DFT results

With PBEsol, we obtain for trigonal NaGeP (P3m1) a computed band gap of 0.59 eV.